DFT results

compound; space group; theory; calculated E_gap [eV]
BaCuGaP2; C2/m; HSE06 hybrid DFT; 0.50
Cs2LiBaBr5; Cmc21; HSE06 hybrid DFT; 5.47